monoclinic HfO2, (W_{Hf}–La_{Hf}) defect complex, charge +2, spin 1/2, about C1 symmetry, nucleus: O with 3 Hf at 2.04 to 2.14 Å, 2.83 Å from the atom with the most spin; r²SCAN on HSE06 geometries; net spin within the atom's Voronoi cell: 0.020 electrons